First-principles data

Crystal, System, Functional, Remark, ⁶⁷Zn NQCC (C_Q) [MHz]
low-density non-crystalline InGaZnO4 (mass density 4.75 g/cm³), "Zn atom (bonded to 4 O and 1 H; to 4 O without the defect; 2.05 Å from the defect) at interstitial H (charge -1; as H on metal; nearest metals Ga at 1.6 Å, Zn at 2.1 Å, Ga at 3.2 Å, Zn at 3.4 Å and In at 3.7 Å)", HSE06 on r2SCAN geometries, such values missed their lab check; a learned potential made the glass; usually not the lowest form at this charge, 35.7